Computed values

| Crystal | System | Method | Remark | Result |
|---|---|---|---|---|
| amorphous Si<sub>3</sub>N<sub>4</sub> with 4.3×10¹⁴ cm⁻² NH<sub>2</sub> and 4.3×10¹⁴ cm⁻² NH | reaction CF3C2H4SH → C3H4F3S* + H* (by S-H scission, opening one of the surface's Si-N bonds), lateral cell area: 1.16 nm² | r2SCAN+rVV10 | its edge-sharing tetrahedra may be unusually reactive; one patch of a glass that a learned potential made; the slab has a lower form | r(H–N) for the bond formed, product structure 1.01 Å; r(S–Si) for the bond formed, product structure 2.18 Å |
| TiN(100) (clean surface) | reaction thiophene → C4H3S* + H* (by C-H scission, with the H going to the surface's N), lateral cell area: 1.16 nm² | r2SCAN+rVV10 | its electronic state is in doubt | r(H–N) for the bond formed, product structure 1.03 Å |